Simulation summary

Compound & System & Functional & Remark & Result \\
\hline
In-Ga-O in the amorphous phase (In:Ga at. ratio 1:5) & O atom (bonded to 3 Ga; 2.66 Å from the defect) at an O vacancy with two H 4.0 and 5.8 Å away (charge +2; as one H on metal and a hydroxyl; the missing O was bonded to 3 Ga; the metals nearest to the vacant site are Ga at 2.1 Å, Ga at 2.2 Å, Ga at 2.6 Å, Ga at 2.8 Å and Ga at 3.0 Å) & LAK on r2SCAN geometries & such values missed their lab check; a learned potential made the glass; includes a lasting rearrangement of the glass & ¹⁷O quadrupole coupling constant (C_Q) 5.63 MHz \\
In-Ga-O in the amorphous phase (In:Ga at. ratio 2:1) & O atom (bonded to 2 In and 1 Ga; 2.87 Å from the defect) (the lower in coupling of 2 such) at interstitial H (charge -1; as H on metal; nearest metals Ga at 1.6 Å, In at 2.1 Å, In at 2.6 Å, In at 3.2 Å and In at 3.5 Å) & r²SCAN & such values missed their lab check; a learned potential made the glass; usually not the lowest form at this charge & ¹⁷O quadrupole coupling constant (C_Q) 4.46 MHz; electric-field-gradient (EFG) asymmetry η 0.62 \\
amorphous mixed oxide of indium, gallium and zinc in the atomic proportions 1:4:1 & O atom (bonded to 1 In, 1 Ga and 1 Zn; 3.29 Å from the defect) at interstitial H (charge -1; as H on metal; nearest metals Zn at 1.7 Å, Zn at 1.7 Å, Ga at 2.6 Å, Ga at 3.1 Å and In at 3.3 Å) & LAK on r2SCAN geometries & such values missed their lab check; a learned potential made the glass; usually not the lowest form at this charge & ¹⁷O quadrupole coupling constant (C_Q) 3.41 MHz \\
amorphous mixed oxide of indium, gallium and zinc in the atomic proportions 2:1:3 & O atom (bonded to 1 In, 1 Ga and 2 Zn at 1.88 to 2.23 Å), quenched sample no. 4, free of defects & LAK on r2SCAN geometries & such values missed their lab check; a learned potential made the glass & ¹⁷O quadrupole coupling constant (C_Q) 2.46 MHz \\
amorphous In-Zn oxide (In:Zn = 5:1) & O atom (bonded to 2 In and 2 Zn; 3.12 Å from the defect) at an O vacancy holding one H (charge -1; as H on metal; the missing O was bonded to 4 In; nearest metals In at 1.9 Å, In at 2.0 Å, In at 2.3 Å, In at 2.9 Å and Zn at 3.7 Å) & HSE06 on r2SCAN geometries & such values missed their lab check; a learned potential made the glass; it may ionize in a larger cell; metals trap two of the electrons, and in HSE06 such forms are almost never as stable as charge +1 & ¹⁷O quadrupole coupling constant (C_Q) 2.25 MHz \\
amorphous mixed oxide of indium, gallium and zinc in the atomic proportions 2:3:1 & O atom (bonded to 1 In and 2 Ga; 2.87 Å from the defect) at an O vacancy holding two H (charge +2; as one H on metal and a hydroxyl; the missing O was bonded to 1 In, 2 Ga and 1 Zn; nearest metals Ga at 1.8 Å, Ga at 2.3 Å, In at 2.4 Å, Zn at 2.8 Å and Ga at 3.4 Å) & HSE06 on r2SCAN geometries & such values missed their lab check; a learned potential made the glass & ¹⁷O quadrupole coupling constant (C_Q) 6.31 MHz \\
amorphous Ga-Zn oxide (Ga:Zn = 2:1) & O atom (bonded to 2 Ga and 1 Zn; 3.33 Å from the defect) at an O vacancy holding one H (charge -1; as H on metal; the missing O was bonded to 2 Ga and 1 Zn; nearest metals Ga at 1.4 Å, Zn at 1.8 Å, Ga at 2.2 Å, Ga at 3.1 Å and Ga at 3.2 Å) & HSE06 on r2SCAN geometries & such values missed their lab check; a learned potential made the glass; metals trap two of the electrons & ¹⁷O quadrupole coupling constant (C_Q) 5.64 MHz \\
Ga-Zn-O in the amorphous phase (Ga:Zn at. ratio 1:1) & O atom (bonded to 2 Ga and 1 Zn; 3.23 Å from the defect) at an O vacancy (charge 0; the missing O was bonded to 1 Ga and 3 Zn; nearest metals Zn at 1.6 Å, Zn at 1.6 Å, Zn at 1.9 Å, Ga at 2.2 Å and Ga at 3.2 Å) & LAK on r2SCAN geometries & such values missed their lab check; a learned potential made the glass & ¹⁷O quadrupole coupling constant (C_Q) 5.00 MHz \\
In-Zn-O in the amorphous phase (In:Zn at. ratio 1:2) & O atom (bonded to 2 In and 2 Zn; 3.81 Å from the defect) at an O vacancy with one H 2.9 Å away (charge -1; as H on metal; the missing O was bonded to 1 In and 3 Zn; the metals nearest to the vacant site are Zn at 1.5 Å, Zn at 1.6 Å, Zn at 1.9 Å, In at 2.7 Å and In at 2.9 Å) & HSE06 on r2SCAN geometries & such values missed their lab check; a learned potential made the glass; metals trap two of the electrons, and in HSE06 such forms are almost never as stable as charge +1 & ¹⁷O quadrupole coupling constant (C_Q) -2.55 MHz \\
Ga-Zn-O in the amorphous phase (Ga:Zn at. ratio 5:1) & O atom (bonded to 3 Ga; 2.77 Å from the defect) at interstitial H (charge -1; as a hydroxyl; nearest metals Ga at 2.4 Å, Ga at 2.5 Å, Ga at 2.9 Å, Ga at 3.0 Å and Ga at 3.2 Å) & LAK on r2SCAN geometries & such values missed their lab check; a learned potential made the glass; metals trap two of the electrons; includes a lasting rearrangement of the glass & ¹⁷O quadrupole coupling constant (C_Q) 4.66 MHz \\
amorphous In-Ga oxide (In:Ga = 3:1) & O atom (bonded to 3 In; 2.74 Å from the defect) at an O vacancy holding one H (charge +1; as H on metal; the missing O was bonded to 3 In; nearest metals In at 2.2 Å, In at 2.5 Å, In at 2.6 Å, In at 2.8 Å and Ga at 3.0 Å) & r²SCAN & such values missed their lab check; a learned potential made the glass & ¹⁷O quadrupole coupling constant (C_Q) 5.56 MHz; electric-field-gradient (EFG) asymmetry η 0.27 \\
Ga-Zn-O in the amorphous phase (Ga:Zn at. ratio 1:2) & O atom (bonded to 2 Ga and 1 Zn at 1.84 to 2.00 Å), quenched sample no. 3, free of defects & LAK on r2SCAN geometries & such values missed their lab check; a learned potential made the glass & ¹⁷O quadrupole coupling constant (C_Q) 5.25 MHz \\
In-Zn-O in the amorphous phase (In:Zn at. ratio 1:1) & O atom (bonded to 1 In and 3 Zn at 2.00 to 2.20 Å), quenched sample no. 5, free of defects & r2SCAN with semicore states & such values missed their lab check; a learned potential made the glass & ¹⁷O quadrupole coupling constant (C_Q) -3.11 MHz \\
amorphous In-Ga-Zn oxide (In:Ga:Zn = 1:1:2) & O atom (bonded to 2 In and 2 Zn; 3.92 Å from the defect) at an O vacancy with one H 3.1 Å away (charge -1; as H on metal; the missing O was bonded to 2 Ga and 1 Zn; the metals nearest to the vacant site are In at 1.8 Å, Zn at 2.1 Å, Ga at 2.7 Å, In at 3.0 Å and Ga at 3.1 Å) & HSE06 on r2SCAN geometries & such values missed their lab check; a learned potential made the glass; it may ionize in a larger cell; metals trap two of the electrons, and in HSE06 such forms are almost never as stable as charge +1 & ¹⁷O quadrupole coupling constant (C_Q) 1.04 MHz \\
amorphous mixed oxide of indium, gallium and zinc in the atomic proportions 1:3:6 & O atom (bonded to 1 In, 1 Ga and 1 Zn; 3.14 Å from the defect) at an O vacancy with one H 2.4 Å away (charge -1; as H on metal; the missing O was bonded to 2 In, 1 Ga and 1 Zn; the metals nearest to the vacant site are In at 1.7 Å, Ga at 1.9 Å, Zn at 2.3 Å, In at 2.6 Å and Zn at 3.4 Å) & HSE06 on r2SCAN geometries & such values missed their lab check; a learned potential made the glass; it may ionize in a larger cell; metals trap two of the electrons, and in HSE06 such forms are almost never as stable as charge +1 & ¹⁷O quadrupole coupling constant (C_Q) 6.35 MHz \\
amorphous mixed oxide of indium, gallium and zinc in the atomic proportions 4:1:1 & O atom (bonded to 2 In and 1 Ga; 3.68 Å from the defect) at interstitial H (charge -1; as a hydroxyl; nearest metals Zn at 2.4 Å, In at 2.6 Å, In at 2.7 Å, In at 3.0 Å and In at 3.3 Å) & LAK on r2SCAN geometries & such values missed their lab check; a learned potential made the glass; metals trap two of the electrons, and in HSE06 such forms are almost never as stable as charge +1; includes a lasting rearrangement of the glass & ¹⁷O quadrupole coupling constant (C_Q) 3.99 MHz \\
In-Zn-O in the amorphous phase (In:Zn at. ratio 2:1) & O atom (bonded to 1 In and 3 Zn; 3.09 Å from the defect) at an O vacancy (charge 0; the missing O was bonded to 1 In and 2 Zn; nearest metals Zn at 1.7 Å, In at 1.8 Å, Zn at 2.4 Å, In at 3.5 Å and In at 3.5 Å) & HSE06 on r2SCAN geometries & such values missed their lab check; a learned potential made the glass; includes a lasting rearrangement of the glass & ¹⁷O quadrupole coupling constant (C_Q) 1.80 MHz \\
amorphous mixed oxide of indium, gallium and zinc in the atomic proportions 5:1:6 & O atom (bonded to 1 In and 3 Zn; 3.03 Å from the defect) at an O vacancy holding two H (charge 0; as two H on metals; the missing O was bonded to 4 Zn; nearest metals Zn at 1.9 Å, Zn at 1.9 Å, Zn at 1.9 Å, Zn at 2.2 Å and Ga at 3.5 Å) & HSE06 on r2SCAN geometries & such values missed their lab check; a learned potential made the glass & ¹⁷O quadrupole coupling constant (C_Q) 1.75 MHz \\
In-Ga-O in the amorphous phase (In:Ga at. ratio 1:2) & O atom (bonded to 1 In and 3 Ga; 2.91 Å from the defect) at an O vacancy holding one H (charge +1; as H on metal; the missing O was bonded to 3 In and 1 Ga; nearest metals Ga at 1.9 Å, In at 2.1 Å, In at 2.3 Å, In at 2.7 Å and In at 3.6 Å) & HSE06 on r2SCAN geometries & such values missed their lab check; a learned potential made the glass; the sign means little, as η is near 1 & ¹⁷O quadrupole coupling constant (C_Q) -4.27 MHz \\
amorphous mixed oxide of indium, gallium and zinc in the atomic proportions 3:1:2 & O atom (bonded to 1 In, 1 Ga and 1 Zn; 2.58 Å from the defect) at an O vacancy holding one H (charge -1; as H on metal; the missing O was bonded to 1 In and 3 Zn; nearest metals Zn at 1.7 Å, Zn at 1.9 Å, In at 2.0 Å, Zn at 2.1 Å and Zn at 3.3 Å) & LAK on r2SCAN geometries & such values missed their lab check; a learned potential made the glass; it may ionize in a larger cell; metals trap two of the electrons, and in HSE06 such forms are almost never as stable as charge +1 & ¹⁷O quadrupole coupling constant (C_Q) 3.83 MHz \\
In-Ga-O in the amorphous phase (In:Ga at. ratio 1:1) & O atom (bonded to 3 In and 1 Ga at 1.85 to 2.34 Å), quenched sample no. 7, free of defects & LAK on r2SCAN geometries & such values missed their lab check; a learned potential made the glass & ¹⁷O quadrupole coupling constant (C_Q) -2.47 MHz \\
amorphous In-Zn oxide (In:Zn = 1:3) & O atom (bonded to 1 In and 3 Zn; 2.88 Å from the defect) at an O vacancy (charge 0; the missing O was bonded to 2 In and 2 Zn; nearest metals Zn at 1.8 Å, In at 2.2 Å, In at 2.2 Å, Zn at 2.4 Å and Zn at 3.1 Å) & LAK on r2SCAN geometries & such values missed their lab check; a learned potential made the glass; it may ionize in a larger cell & ¹⁷O quadrupole coupling constant (C_Q) 1.49 MHz \\
amorphous mixed oxide of indium, gallium and zinc in the atomic proportions 10:1:1 & O atom (bonded to 2 In and 1 Zn; 3.08 Å from the defect) at an O vacancy holding one H (charge +1; as H on metal; the missing O was bonded to 3 In and 1 Ga; nearest metals Ga at 1.8 Å, In at 2.2 Å, In at 2.5 Å, In at 2.8 Å and In at 3.6 Å) & r²SCAN & such values missed their lab check; a learned potential made the glass; the structure isn't a minimum in HSE06 & ¹⁷O quadrupole coupling constant (C_Q) 3.53 MHz; electric-field-gradient (EFG) asymmetry η 0.50 \\
amorphous In-Zn oxide (In:Zn = 1:5) & O atom (bonded to 4 Zn; 3.05 Å from the defect) at an O vacancy holding one H (charge +1; as H on metal; the missing O was bonded to 4 Zn; nearest metals Zn at 1.9 Å, Zn at 1.9 Å, Zn at 2.1 Å, Zn at 2.6 Å and Zn at 3.2 Å) & HSE06 on r2SCAN geometries & such values missed their lab check; a learned potential made the glass & ¹⁷O quadrupole coupling constant (C_Q) -2.25 MHz \\
amorphous mixed oxide of indium, gallium and zinc in the atomic proportions 1:3:2 & O atom (bonded to 2 In, 1 Ga and 1 Zn; to 2 In and 1 Ga without the defect; 3.34 Å from the defect) at an O vacancy (charge 0; the missing O was bonded to 1 In and 2 Ga; nearest metals Ga at 1.6 Å, Ga at 1.8 Å, In at 2.5 Å, Ga at 3.0 Å and Zn at 3.2 Å) & r²SCAN & such values missed their lab check; a learned potential made the glass & ¹⁷O quadrupole coupling constant (C_Q) 3.87 MHz; electric-field-gradient (EFG) asymmetry η 0.40 \\
amorphous mixed oxide of indium, gallium and zinc in the atomic proportions 3:1:1 & O atom (bonded to 2 In and 1 Ga; 3.16 Å from the defect) at an O vacancy holding one H (charge -1; as H on metal; the missing O was bonded to 3 In and 1 Zn; nearest metals In at 2.0 Å, Zn at 2.2 Å, In at 2.3 Å, In at 2.3 Å and Ga at 3.0 Å) & HSE06 on r2SCAN geometries & such values missed their lab check; a learned potential made the glass; it may ionize in a larger cell; metals trap two of the electrons, and in HSE06 such forms are almost never as stable as charge +1; includes a lasting rearrangement of the glass & ¹⁷O quadrupole coupling constant (C_Q) 4.58 MHz \\
Ga2O3 in the amorphous state & O atom (bonded to 3 Ga; 2.55 Å from the defect) at an O vacancy holding one H (charge +1; as H on metal; the missing O was bonded to 3 Ga; nearest metals Ga at 1.9 Å, Ga at 2.2 Å, Ga at 2.6 Å, Ga at 2.7 Å and Ga at 2.9 Å) & HSE06 on r2SCAN geometries & such values missed their lab check; a learned potential made the glass & ¹⁷O quadrupole coupling constant (C_Q) 5.36 MHz \\
amorphous mixed oxide of indium, gallium and zinc in the atomic proportions 3:2:1 & O atom (bonded to 3 In and 1 Zn; 2.29 Å from the defect) at interstitial H (charge +1; as a hydroxyl; nearest metals Zn at 2.3 Å, Ga at 2.4 Å, In at 2.6 Å, Ga at 3.0 Å and In at 3.0 Å) & r²SCAN & such values missed their lab check; a learned potential made the glass & ¹⁷O quadrupole coupling constant (C_Q) 2.92 MHz; electric-field-gradient (EFG) asymmetry η 0.72 \\
amorphous In2O3 & O atom (bonded to 3 In; 3.45 Å from the defect) at an O vacancy holding two H (charge +2; as one H on metal and a hydroxyl; the missing O was bonded to 3 In; nearest metals In at 2.2 Å, In at 2.3 Å, In at 2.4 Å, In at 3.2 Å and In at 3.2 Å) & HSE06 on r2SCAN geometries & such values missed their lab check; a learned potential made the glass & ¹⁷O quadrupole coupling constant (C_Q) 6.44 MHz \\
amorphous In-Ga-Zn oxide (In:Ga:Zn = 2:1:2) & O atom (bonded to 1 In and 3 Zn; 3.49 Å from the defect) at an O vacancy holding two H (charge +2; as one H on metal and a hydroxyl; the missing O was bonded to 3 In and 1 Zn; nearest metals Zn at 1.9 Å, In at 2.1 Å, In at 2.2 Å, Ga at 3.7 Å and In at 3.8 Å) & r²SCAN & such values missed their lab check; a learned potential made the glass & ¹⁷O quadrupole coupling constant (C_Q) -1.71 MHz; electric-field-gradient (EFG) asymmetry η 0.83 \\